Calculations on ZrCo$_{4}$Zn [F$\bar{4}$3m] with r2SCAN yield a net magnetic moment μ of 0.9 μB per atom.

Calculations on Pd$_{10}$InGaAs$_{2}$ [P4/mmm] with r2SCAN yield a net magnetic moment μ of 0.0 μB per atom.

With PBEsol, we obtain for AgHf$_{8}$C$_{4}$Br$_{8}$ [P$\bar{3}$m1] a net magnetic moment μ of 0.0 μB per atom.

With r2SCAN+rVV10, we obtain for Pr$_{3}$SbSe$_{3}$ [I4$_{1}$32] (remark: 4f moments left out) a net magnetic moment μ of 0.0 μB per atom.

Calculations on K$_{3}$Na$_{3}$Ge$_{4}$O [P6$_{3}$mc] with r2SCAN yield a net magnetic moment μ of 0.0 μB per atom.

With r2SCAN, we obtain for SeO2 [Pmc21] a net magnetic moment μ of 0.0 μB per atom.

With r2SCAN, we obtain for Ni$_{12}$Zn$_{4}$B [Im$\bar{3}$m] a net magnetic moment μ of 0.2 μB per atom.

Calculations on K$_{2}$Zn$_{2}$ZrS$_{5}$ [C2/m] with r2SCAN yield a net magnetic moment μ of 0.0 μB per atom.

Calculations on Cu11As [P-3m1] with r2SCAN yield a net magnetic moment μ of 0.0 μB per atom.

Calculations on KY2ThSb2Te2 [P63/mmc] with r2SCAN+rVV10 yield a net magnetic moment μ of 0.0 μB per atom.

With r2SCAN+rVV10, we obtain for MnZn6In16PbSn8Sb32 [P-42m] (remark: the magnetic order is undecided) a net magnetic moment μ of 0.1 μB per atom.

With PBEsol, we obtain for Mo$_{3}$N$_{4}$ [Pm$\bar{3}$m] a net magnetic moment μ of 0.0 μB per atom.

Calculations on cubic SrLaAlSiO₆ [F4̄3m] with r2SCAN yield a net magnetic moment μ of 0.0 μB per atom.

Calculations on Tb$_{3}$Au$_{3}$Sb$_{4}$ [I$\bar{4}$3d] with r2SCAN (remark: 4f moments left out) yield a net magnetic moment μ of 0.0 μB per atom.

With r2SCAN+rVV10, we obtain for ZrBi$_{2}$ [Pnnm] a net magnetic moment μ of 0.0 μB per atom.

With r2SCAN, we obtain for Co$_{3}$MnNbTe$_{4}$ [Cm] a net magnetic moment μ of 0.0 μB per atom.

Calculations on SnWO4 [Pnna] with HSE06 yield a net magnetic moment μ of 0.0 μB per atom.

With r2SCAN+rVV10, we obtain for MgIn$_{4}$Al$_{2}$SiP$_{8}$ [P2] a net magnetic moment μ of 0.0 μB per atom.

Calculations on Fe10GaAl5 [I422] with r2SCAN (remark: the magnetic order is undecided) yield a net magnetic moment μ of 1.5 μB per atom.

With SCAN, we obtain for Ba3SiTe3Se2 [P4212] a net magnetic moment μ of 0.0 μB per atom.

With r2SCAN, we obtain for Sr7LaIr4Ta4O24 [P1] a net magnetic moment μ of 0.0 μB per atom.

With r2SCAN, we obtain for Ca$_{6}$MnCu$_{22}$ [Fm$\bar{3}$m] (remark: the magnetic order is undecided) a net magnetic moment μ of 0.1 μB per atom.

With r2SCAN, we obtain for Cd$_{2}$CoMnSi$_{2}$O$_{10}$ [P$\bar{1}$] a net magnetic moment μ of 0.0 μB per atom.

Calculations on Pd2FeGa [I4/mmm] with r2SCAN yield a net magnetic moment μ of 0.0 μB per atom.